First-principles data

GeSi2 (110) surface (space group I4_1/amd), 12.4 Å thick hydrogen-passivated film by HSE → centre-to-centre vertical distance between the film's highest and lowest atoms other than hydrogen 11.02 Å, shortest distance between non-H atoms 2.338 Å
ordered Ge0.25Si0.75 (100) surface (space group Pmmn), 5.8 Å thick hydrogen-passivated film by HSE → centre-to-centre vertical distance between the film's highest and lowest atoms other than hydrogen 3.876 Å, shortest distance between non-H atoms 2.341 Å
SiSn (space group I213), (001) surface, 10.7 Å film, hydrogen-capped by r²SCAN → centre-to-centre vertical distance between the film's highest and lowest atoms other than hydrogen 8.900 Å, shortest distance between non-H atoms 2.380 Å
ordered Si0.5Ge0.5 (001) surface (space group Pmma), 16.6 Å thick hydrogen-passivated film by HSE → centre-to-centre vertical distance between the film's highest and lowest atoms other than hydrogen 15.13 Å, shortest distance between non-H atoms 2.374 Å
Ge5Si (001) surface (space group P2_1/m), 9.7 Å thick hydrogen-passivated film by HSE → centre-to-centre vertical distance between the film's highest and lowest atoms other than hydrogen 7.298 Å, shortest distance between non-H atoms 2.399 Å
Ge2Si (101) surface (space group I4_1/amd), 7.7 Å thick hydrogen-passivated film by r²SCAN → centre-to-centre vertical distance between the film's highest and lowest atoms other than hydrogen 6.652 Å, shortest distance between non-H atoms 2.385 Å
ordered Ge0.4Si0.6 (110) surface (space group C2/c), 14.0 Å thick hydrogen-passivated film by HSE → centre-to-centre vertical distance between the film's highest and lowest atoms other than hydrogen 13.34 Å, shortest distance between non-H atoms 2.336 Å
Sn3Ge2Si (100) surface (space group I-4m2), 8.6 Å thick hydrogen-passivated film by r²SCAN → centre-to-centre vertical distance between the film's highest and lowest atoms other than hydrogen 6.418 Å, shortest distance between non-H atoms 2.590 Å
GeSi5 (001) surface (space group P2_1/m), 9.5 Å thick hydrogen-passivated film by HSE → centre-to-centre vertical distance between the film's highest and lowest atoms other than hydrogen 7.090 Å, shortest distance between non-H atoms 2.341 Å
ordered Sn0.5Ge0.5 (0001) surface (space group P6_3/mmc), 7.1 Å thick hydrogen-passivated film by r²SCAN → centre-to-centre vertical distance between the film's highest and lowest atoms other than hydrogen 4.135 Å, shortest distance between non-H atoms 2.445 Å
ordered Si0.5Ge0.25Sn0.25 (010) surface (space group Fmm2), 4.8 Å thick hydrogen-passivated film by r²SCAN → centre-to-centre vertical distance between the film's highest and lowest atoms other than hydrogen 3.535 Å, shortest distance between non-H atoms 2.406 Å
SnGe2 (110) surface (space group Imma), 4.0 Å thick hydrogen-passivated film by r²SCAN → centre-to-centre vertical distance between the film's highest and lowest atoms other than hydrogen 3.434 Å, shortest distance between non-H atoms 2.423 Å
ordered Sn0.25Ge0.75 (110) surface (space group Imm2), 11.9 Å thick hydrogen-passivated film by r²SCAN → centre-to-centre vertical distance between the film's highest and lowest atoms other than hydrogen 11.49 Å, shortest distance between non-H atoms 2.467 Å
ordered Sn0.25Si0.75 (100) surface (space group Pmmn), 10.1 Å thick hydrogen-passivated film by HSE → centre-to-centre vertical distance between the film's highest and lowest atoms other than hydrogen 8.185 Å, shortest distance between non-H atoms 2.340 Å
ordered Sn0.4Ge0.2Si0.4 (110) surface (space group C2/m), 8.2 Å thick hydrogen-passivated film by GGA-PBEsol → centre-to-centre vertical distance between the film's highest and lowest atoms other than hydrogen 7.851 Å, shortest distance between non-H atoms 2.352 Å